We ran PET-OMAD-S (machine-learned potential) on the (010) surface plane of monoclinic Ti₆C₅N in C2/m (d_slab = 4.5 Å) and found that its surface energy is 4.1 J/m².